monoclinic CBr4 (C2/c), at 2 GPa / vdW-DF2 / calculated band gap 2.5 eV
monoclinic NaCuMnSe2 (Cm), -0.8% biaxial strain in the (001) plane / HSE06 / calculated band gap 1.8 eV
B2 TiCo (Pm-3m) / r2SCAN+SOC / calculated band gap 0.0 eV; vs lab value: band gap 0 eV (a metal, no gap)
face-centered cubic Ir / HSE06 / calculated band gap 0.0 eV; vs lab value: band gap 0 eV (fcc, a metal, no gap)
orthorhombic Cu2InBSe4 (Ama2) / r²SCAN / calculated band gap 0.0 eV
monoclinic ZnPb2Sn3Te5Se (Cm) / HSE06 / calculated band gap 0.8 eV
CaMg5InGa (C2/c), on the lattice of CaMg5AlGa / HSE06 / calculated band gap 0.0 eV
rhombohedral C5N4 (R3c), +6.75% shear strain between [1-100] and [11-20] / mBJ / calculated band gap 6.5 eV
monoclinic ZrTi2V6 (C2/m), at 10 GPa / PBEsol / calculated band gap 0.0 eV
tetragonal Ca3HfTiO7 (I4mm), at 16 GPa / GW (G₀W₀@r2SCAN) / calculated band gap 3.9 eV
orthorhombic CrSi2 (Fddd), +3.38% shear strain between [010] and [100] / PBE0-1/3 (remark: doubtful) / calculated band gap 1.7 eV; vs lab value: unstrained CrSi2 (hexagonal): band gap 0.35 eV (indirect, optical measurements)
WS3 (Pbcn) / HSE06+D3(BJ) / calculated band gap 1.3 eV
trigonal BeCd5S4Te2 (P3m1) / HSEsol / calculated band gap 0.5 eV
monoclinic NbP2 (C2/m), +3% biaxial strain in the (001) plane, other dimensions held / r2SCAN+D3(BJ)-ATM / calculated band gap 0.0 eV
orthorhombic perovskite SrMoO3 (Imma), +0.8% biaxial strain in the (001) plane / HSE06 / calculated band gap 0.0 eV
tetragonal CsPbBr3 (P4/mbm), +1.2% biaxial strain in the (001) plane / HSE06 / calculated band gap 2.6 eV
orthorhombic Sc4TeS2 (Cmcm), +0.5% biaxial strain in the (010) plane / r²SCAN / calculated band gap 0.0 eV
α-NbO2 (I41/a), -1% biaxial strain in the (001) plane / DSH / calculated band gap 1.6 eV; vs lab value: unstrained NbO2 (I41/a): band gap 0.88 eV
orthorhombic Ga2PN (Pmc21) / evGW0@r2SCAN / calculated band gap 1.3 eV
monoclinic C6Cl4S4 (P21/c) / GW (G₀W₀@r2SCAN) / calculated band gap 3.1 eV
La5As4Bi (R-3m) / MS0 / calculated band gap 0.0 eV
tetragonal Ba2CdO3 (I4/mmm), on the lattice of Sr2CdO3 / TASK / calculated band gap 3.0 eV
HfNbPtS6 (P3m1), -4.5% biaxial strain in the (0001) plane / vdW-DF-cx / calculated band gap 0.0 eV
trigonal PbCdS2 (P3m1) / rSCAN / calculated band gap 1.4 eV